Ag4BiP10 (R3m) by r2SCAN -> g(EF) 0.17 per eV per atom
Cm (Fm-3m) by r2SCAN -> g(EF) 1.09 per eV per atom
Au1 Mg4 Rh1 (C2/m) by r2SCAN -> g(EF) 0.30 per eV per atom
Ba1 Rh1 Zn4 (Pmma) by r2SCAN -> g(EF) 0.50 per eV per atom
Fe1 Ni9 V2 (P4/mmm) by r2SCAN -> g(EF) 0.69 per eV per atom
Ga1 Pt5 Sc1 (P4/mmm) by r2SCAN -> g(EF) 0.59 per eV per atom
Ru2 Si4 Y3 (C2/m) by r2SCAN -> g(EF) 0.43 per eV per atom
Ag1 Al1 Ga1 (C2/m) by r2SCAN -> g(EF) 0.27 per eV per atom
Cu2 Hf2 Zn15 (R-3m) by r2SCAN -> g(EF) 0.25 per eV per atom
Sc4GeSbTe2 (P2/m) by r2SCAN -> g(EF) 0.32 per eV per atom
BaCuMnSe3 (Cmcm) by r2SCAN -> g(EF) 0.49 per eV per atom
Cr1 Ga1 O6 Tl2 (C2/m) by r2SCAN -> g(EF) 0.024 per eV per atom
Cu1 In1 Zr1 (P-62m) by r2SCAN -> g(EF) 0.37 per eV per atom
La3Ag11 (Immm) by r2SCAN -> g(EF) 0.53 per eV per atom
YCo2As2 (I4/mmm) by r2SCAN -> g(EF) 0.33 per eV per atom
Sr2Pd2Cu15 (R-3m) by r2SCAN -> g(EF) 0.31 per eV per atom
Y4Pd3Ga16 (P4/mmm) by r2SCAN -> g(EF) 0.22 per eV per atom
Ge1 Ir1 Y1 (Pnma) by r2SCAN -> g(EF) 0.32 per eV per atom
Mg5Ti (Pmma) by r2SCAN -> g(EF) 0.36 per eV per atom
Sc3RhPt2Ga3 (P-62m) by r2SCAN -> g(EF) 0.68 per eV per atom
Nb6AlSn (Pm-3) by r2SCAN -> g(EF) 1.29 per eV per atom
hcp Co (P63/mmc) by r2SCAN -> g(EF) 0.79 per eV per atom
Ca4PtGa3 (Pmm2) by r2SCAN -> g(EF) 0.56 per eV per atom
Mg1 Mn2 Ni9 (P4/mmm) by r2SCAN -> g(EF) 0.54 per eV per atom
Ge2 Rh1 Y1 (Immm) by r2SCAN -> g(EF) 0.25 per eV per atom
Cl1 Ge2 La3 (Immm) by r2SCAN -> g(EF) 0.18 per eV per atom
Ag1 Sc2 (Pnma) by r2SCAN -> g(EF) 0.72 per eV per atom
Ge1 V5 (Cmmm) by r2SCAN -> g(EF) 0.81 per eV per atom
Fe4 Hf1 Ti5 (P4/mmm) by r2SCAN -> g(EF) 0.53 per eV per atom
Au2 Cu4 Pd3 (C2/m) by r2SCAN -> g(EF) 0.26 per eV per atom
C2 Ge2 Ti1 V3 (P3m1) by r2SCAN -> g(EF) 0.48 per eV per atom
Co1 Cr1 Mn1 Si1 (F-43m) by r2SCAN -> g(EF) 0.29 per eV per atom